Compound; Symmetry; System; Method; Result
CsLiCl2; P4/nmm; Te substituting for Cl (6-fold site), 1 in 16; PBEsol+D3(BJ); "calculated largest E_g near the Fermi energy 3.641 eV; calculated energy of the lowest unoccupied state relative to the highest occupied state 0.000 eV"
N3Nb4Ti2; No. 8; Sb incorporated on the Nb sublattice (Sb_Nb) (site 3 of 3), 1-in-12 replacement; HSE06 hybrid DFT; density of states within about 0.4 eV of the Fermi energy 0.324 states/eV per atom
LaPd4P2; P42/mnm; Te substituting for P, 1 in 8; r2SCAN meta-GGA; "a 7.837 Å; lattice constant c 3.919 Å; average distance from the impurity site to the 6 nearest atoms 2.710 Å; atomic volume change ΔΩ/Ω_0 2.709 %"
S4SbV; No. 12; atomically thin sheet, 1-layer-thick film; HSE03; maximum site-projected spin moment 1.763 Bohr magnetons
Sc2InN3; P4/nmm; (001) surface, 13.6 Å film; DFT (PBEsol); E_vac − E_CBM 4.12 eV
Mn5PtNi6; Pmmm; neutral Ni vacancy (next to 6 Mn, 4 Ni and 2 Pt), 24-atom cell, from the pure elements; DFT (PBEsol); formation energy E_f 1.63 eV
Re2SSeTe2; No. 2; atomically thin sheet, 2 ML; HSE06+D3(BJ); electron band mass 1.57 m_e
AsSn3Te2; No. 2; Cl incorporated on the Te sublattice (Cl_Te), 1-in-12 replacement; DFT (PBEsol); substitution energy -0.84 eV